DFT results

Q: What does DFT (PBE) give for RuCoNi2Si8 [Cmmm]?
A: The a is 7.771 Å, the lattice parameter b is 10.97 Å, the unit cell dimension c is 3.843 Å, the volumetric mass density is 5.091 g/cm^3, the avg. NN distance r_NN is 2.341 Å and the shortest Si–X distance (X in the first shell) is 2.327 Å.

Task: estimate the PET-MAD-S 1.6 (machine-learned potential) result for SiO₂ [Ima2] (+1.6% equibiaxial strain in (001), other strain components zero).
Answer: energy difference ΔE with respect to the unstrained lattice 3.941 meV per atom and average in-plane stress (σ_xx + σ_yy)/2 (tensile > 0) 2.141 GPa

Task: estimate the DFT (r2SCAN) result for FeW [Cmmm] ((001) plane strained biaxially by -3.6%).
Answer: average DOS within approximately ±0.4 eV of the Fermi level 0.639 states/eV per atom and highest spin moment of any atom 2.377 Bohr magnetons

Q: What does r2SCAN+D3(BJ) give for GaIn₃Te₂S₂ [P3m1] ((0001) plane strained biaxially by -0.75%)?
A: The a is 4.004 Å, the unit cell dimension c is 16.95 Å, the volumetric mass density is 5.176 g/cm^3, the avg. NN distance r_NN is 2.631 Å, the shortest In–X distance (X in the first shell) is 2.558 Å and the longest In–neighbour distance in the first coordination sphere is 2.778 Å.

Task: estimate the DFT (PBEsol) result for BiNbLi₂O₆ [R3].
Answer: volumetric mass density 5.800 g/cm^3, avg. NN distance r_NN 2.015 Å, a 5.346 Å, unit cell dimension c 14.29 Å and mean distance between the lithium site and the 6 closest atoms 2.206 Å

Q: What does optB88-vdW give for SnGeSeTe [Pmn2₁] (+2% uniaxial deformation along [001], cell otherwise fixed)?
A: The energy difference ΔE with respect to the unstrained lattice is 1.128 meV per atom and the uniaxial stress (tension positive) is 0.579 GPa.

Q: What does DFT (PBE) give for SrEuS₂ [P4/mmm]?
A: The average DOS within approximately ±0.2 eV of the Fermi level is 0.416 states/eV per atom, the Fermi velocity averaged over the Fermi surface is 1.239 10⁵ m/s, the spin polarisation in the vicinity of the Fermi level is 85.93 % and the highest spin moment of any atom is 6.760 Bohr magnetons.

Task: estimate the GFN1-xTB (tight binding) result for SnGeSi₁₄ [P-42m].
Answer: mean atomic volume 22.6 Å^3/atom

Task: estimate the DFT (r2SCAN) result for AgSbSe₂ [P4/mmm].
Answer: a 4.089 Å, unit cell dimension c 5.623 Å, volumetric mass density 6.843 g/cm^3, avg. NN distance r_NN 2.812 Å, shortest Ag–X distance (X in the first shell) 2.812 Å and longest Ag–neighbour distance in the first coordination sphere 2.892 Å
When AgSbSe2 (halite, Fm-3m) is measured, the density is 6.6 g/cm³.

Q: What does GLLB-SC give for vacancy-ordered double perovskite SnRb₂Br₆ ((001) plane strained biaxially by -1.5%) (remark: doubtful)?
A: The directionally averaged hole effective mass (harmonic mean) is 1.220 mₑ.

Q: What does PET-MAD-S 1.6 (machine-learned potential) give for Al₂CdNiBe₂ [Pm] (under 12 GPa)?
A: The mean atomic volume is 12.6 Å^3/atom.

Q: What does rev-vdW-DF2 give for MoW₃ [P2/m]?
A: The computed energy gap is 0.00 eV.

Q: What does DFT (PBEsol) give for PbPtSTe [R3m]?
A: The volumetric mass density is 9.892 g/cm^3, the avg. NN distance r_NN is 2.683 Å, the a is 3.707 Å, the unit cell dimension c is 23.78 Å and the mean distance between the platinum site and the 6 closest atoms is 2.551 Å.

Task: estimate the PBE+D3(BJ) result for RuSe₂ [Pnnm].
Answer: Voigt–Reuss–Hill shear modulus 86.18 GPa, Young's modulus (Voigt–Reuss–Hill average) 215.4 GPa and ΔE relative to the pyrite structure 30.77 meV per atom

Q: What does PET-OMAD-S (machine-learned potential) give for NbTaSi4 [F222]?
A: The bulk modulus K is 169 GPa.

Q: What does DFT-LDA give for 24R-SiC [R3m] (+1.2% biaxial strain in the (0001) plane)?
A: The strain along the (0001) plane normal is -0.248 %.